Calculated properties

| formula | system | method | remark | result |
|---|---|---|---|---|
| gas-phase reaction SnH2Et2 → SnHEt2 + H | - | ωB97M-V//PBE0-D3(BJ) | - | enthalpy of bond dissociation at 298 K 317.7 kJ mol⁻¹; G(products) − G(reactants) at 298 K and 1 bar 281 kJ mol⁻¹; G(products) − G(reactants) at 500 K and 1 bar 256 kJ mol⁻¹; G(products) − G(reactants) at 700 K and 1 bar 230 kJ mol⁻¹ |
| gas-phase reaction Co(CO)3 → Co(CO)2 + CO | - | ωB97M(2)//PBE0-D3(BJ) | this method missed its lab check | enthalpy of bond dissociation at 298 K 149.2 kJ mol⁻¹ |
| gas-phase reaction SbMe2(hmds) → SbMe2 + hmds | hmds: bis(trimethylsilyl)amido | CCSD(T)//PBE0-D3(BJ) | not checked against measurements | enthalpy of bond dissociation at 298 K 294.4 kJ mol⁻¹ |
| gas-phase reaction Si(OMe)3(Me-amd) → Si(OMe)2(Me-amd) + OMe | Me-amd: N,N'-dimethylacetamidinato | ωB97M(2)//PBE0-D3(BJ) | not checked against measurements | enthalpy of bond dissociation at 298 K 462.8 kJ mol⁻¹ |
| gas-phase reaction Si(SiMe3)Cl3 → SiCl3 + SiMe3 | - | ωB97M(2)//PBE0-D3(BJ) | - | enthalpy of bond dissociation at 298 K 351.5 kJ mol⁻¹ |
| gas-phase reaction As(iBu)Cl2 → AsCl2 + iBu | - | CCSD(T)//PBE0-D3(BJ) | - | enthalpy of bond dissociation at 298 K 261.9 kJ mol⁻¹ |
| gas-phase reaction LaI2 → LaI + I | - | CCSD(T)//PBE0-D3(BJ) | not checked against measurements; a ground state's spin is unsure | enthalpy of bond dissociation at 298 K 355.1 kJ mol⁻¹ |
| gas-phase reaction GaMe2(O2CH) → GaMe2 + O2CH | - | ωB97M(2)//PBE0-D3(BJ) | not checked against measurements | enthalpy of bond dissociation at 298 K 499.8 kJ mol⁻¹ |
| gas-phase reaction HfCl3(NC4H8) → HfCl3 + NC4H8 | NC4H8: pyrrolidino | r2SCAN-D4//PBE0-D3(BJ) | not checked against measurements | enthalpy of bond dissociation at 298 K 374.6 kJ mol⁻¹ |
| gas-phase reaction GaBr3(PMe3) → GaBr3 + PMe3 | - | CCSD(T)//PBE0-D3(BJ) | - | enthalpy of bond dissociation at 298 K 144.5 kJ mol⁻¹ |
| gas-phase reaction Ta(SiH3)Cl4 → Ta(SiH3)Cl3 + Cl | - | CCSD(T)//PBE0-D3(BJ) | - | enthalpy of bond dissociation at 298 K 372.5 kJ mol⁻¹ |
| gas-phase reaction Ga(dmap) → Ga + dmap | dmap: 1-dimethylamino-2-propoxo | PBE0-D3(BJ) | not checked against measurements | enthalpy of bond dissociation at 298 K 407.5 kJ mol⁻¹; ΔS of reaction at T = 298 K and p = 1 bar 138 J/(mol K) |
| gas-phase reaction AuCl(NCMe) → AuCl + MeCN | NCMe: acetonitrile | ωB97M(2)//PBE0-D3(BJ) | this method missed its lab check | enthalpy of bond dissociation at 298 K 181.7 kJ mol⁻¹ |
| gas-phase reaction SiCl3(OtBu) → SiCl3 + OtBu | - | ωB97M(2)//PBE0-D3(BJ) | not checked against measurements | enthalpy of bond dissociation at 298 K 501.3 kJ mol⁻¹ |
| gas-phase reaction BCl3(NHMe2) → BCl3 + HNMe2 | - | CCSD(T)//PBE0-D3(BJ) | - | enthalpy of bond dissociation at 298 K 138.7 kJ mol⁻¹ |
| gas-phase reaction SbCl3(PMe3) → SbCl3 + PMe3 | - | ωB97M(2)//PBE0-D3(BJ) | not checked against measurements | enthalpy of bond dissociation at 298 K 51.1 kJ mol⁻¹ |
| gas-phase reaction BF3 → BF2 + F | - | r2SCAN-D4//PBE0-D3(BJ) | not checked against measurements | enthalpy of bond dissociation at 298 K 692.6 kJ mol⁻¹ |
| gas-phase reaction Si(NMe2)3(Me-amd) → Si(NMe2)2(Me-amd) + NMe2 | Me-amd: N,N'-dimethylacetamidinato | ωB97M-V//PBE0-D3(BJ) | not checked against measurements | enthalpy of bond dissociation at 298 K 362.4 kJ mol⁻¹; G(products) − G(reactants) at 298 K and 1 bar 300 kJ mol⁻¹; G(products) − G(reactants) at 500 K and 1 bar 257 kJ mol⁻¹; G(products) − G(reactants) at 700 K and 1 bar 216 kJ mol⁻¹ |
| the gas-phase reaction Ti(SiMe3)(NMe2)3 → Ti(NMe2)3 + SiMe3 | - | r2SCAN-D4//PBE0-D3(BJ) | not checked against measurements | enthalpy of bond dissociation at 298 K 223.9 kJ mol⁻¹ |
| the gas-phase reaction Ga(iPr-fmd) → Ga + iPr-fmd | iPr-fmd: N,N'-diisopropylformamidinato | ωB97M-V//PBE0-D3(BJ) | not checked against measurements | enthalpy of bond dissociation at 298 K 349.0 kJ mol⁻¹; G(products) − G(reactants) at 298 K and 1 bar 309 kJ mol⁻¹; G(products) − G(reactants) at 500 K and 1 bar 280 kJ mol⁻¹; G(products) − G(reactants) at 700 K and 1 bar 249 kJ mol⁻¹ |
| the gas-phase reaction Ba(OiPr)2 → Ba(OiPr) + OiPr | - | ωB97M-V//PBE0-D3(BJ) | not checked against measurements | enthalpy of bond dissociation at 298 K 397.1 kJ mol⁻¹; G(products) − G(reactants) at 298 K and 1 bar 351 kJ mol⁻¹; G(products) − G(reactants) at 500 K and 1 bar 315 kJ mol⁻¹; G(products) − G(reactants) at 700 K and 1 bar 280 kJ mol⁻¹ |
| gas-phase reaction AlEt3(NH3) → AlEt3 + NH3 | - | PBE0-D3(BJ) | this method missed its lab check | enthalpy of bond dissociation at 298 K 100.8 kJ mol⁻¹; ΔS of reaction at T = 298 K and p = 1 bar 142 J/(mol K) |
| the gas-phase reaction AlH2(SMe) → AlH2 + SMe | - | r2SCAN-D4//PBE0-D3(BJ) | not checked against measurements | enthalpy of bond dissociation at 298 K 365.2 kJ mol⁻¹ |
| gas-phase reaction TiCpCl3 → TiCpCl2 + Cl | - | ωB97M-V//PBE0-D3(BJ) | - | enthalpy of bond dissociation at 298 K 330.2 kJ mol⁻¹; G(products) − G(reactants) at 298 K and 1 bar 281 kJ mol⁻¹; G(products) − G(reactants) at 500 K and 1 bar 249 kJ mol⁻¹; G(products) − G(reactants) at 700 K and 1 bar 216 kJ mol⁻¹ |
| gas-phase reaction Ir(Me-amd)(chd) → Ir(chd) + Me-amd | Me-amd: N,N'-dimethylacetamidinato, chd: 1,3-cyclohexadiene | r2SCAN-D4//PBE0-D3(BJ) | not checked against measurements | enthalpy of bond dissociation at 298 K 452.0 kJ mol⁻¹ |
| gas-phase reaction RuF5 → RuF4 + F | - | r2SCAN-D4//PBE0-D3(BJ) | not checked against measurements | enthalpy of bond dissociation at 298 K 296.4 kJ mol⁻¹ |
| gas-phase reaction SbMe2(NH2) → SbMe2 + NH2 | - | r2SCAN-D4//PBE0-D3(BJ) | not checked against measurements | enthalpy of bond dissociation at 298 K 258.6 kJ mol⁻¹ |
| gas-phase reaction AlMe3(SMe2) → AlMe3 + Me2S | - | ωB97M(2)//PBE0-D3(BJ) | this method missed its lab check | enthalpy of bond dissociation at 298 K 70.0 kJ mol⁻¹ |
| gas-phase reaction YCp3(AsH3) → YCp3 + AsH3 | - | ωB97M-V//PBE0-D3(BJ) | not checked against measurements | enthalpy of bond dissociation at 298 K 37.8 kJ mol⁻¹; G(products) − G(reactants) at 298 K and 1 bar -6 kJ mol⁻¹; G(products) − G(reactants) at 500 K and 1 bar -36 kJ mol⁻¹; G(products) − G(reactants) at 700 K and 1 bar -66 kJ mol⁻¹ |
| gas-phase reaction W(CO)5(NH3) → W(CO)4(NH3) + CO | - | CCSD(T)//PBE0-D3(BJ) | - | enthalpy of bond dissociation at 298 K 165.4 kJ mol⁻¹ |
| the gas-phase reaction LaCp3(NMe3) → LaCp3 + NMe3 | - | ωB97M-V//PBE0-D3(BJ) | not checked against measurements | enthalpy of bond dissociation at 298 K 81.3 kJ mol⁻¹; G(products) − G(reactants) at 298 K and 1 bar 30 kJ mol⁻¹; G(products) − G(reactants) at 500 K and 1 bar -6 kJ mol⁻¹; G(products) − G(reactants) at 700 K and 1 bar -40 kJ mol⁻¹ |
| gas-phase reaction Ti(SiH3)(OMe)3 → Ti(SiH3)(OMe)2 + OMe | - | ωB97M-V//PBE0-D3(BJ) | not checked against measurements; unsure, as CCSD(T) disagrees | enthalpy of bond dissociation at 298 K 406.5 kJ mol⁻¹; G(products) − G(reactants) at 298 K and 1 bar 351 kJ mol⁻¹; G(products) − G(reactants) at 500 K and 1 bar 311 kJ mol⁻¹; G(products) − G(reactants) at 700 K and 1 bar 270 kJ mol⁻¹ |